Calculated properties

One He atom in compacted amorphous SiO2 (closest guest–host pair He···O at 2.16 Å, in one cell's bottleneck, bounded by a ring of 10 Si plus 10 O and centred 1.9 Å from the nearest atom of the glass without the guest) was studied in r2SCAN on r2SCAN+rVV10 geometries (remark: not checked against measurements; the glass is a bond-switching model), where its overall permeation barrier along the optimal minimum-energy path (MEP) through the glass, referenced to the isolated gas species equals 0.54 eV and its overall diffusion barrier along the optimal minimum-energy path (MEP) through the glass, referenced to the lowest-energy site equals 0.52 eV.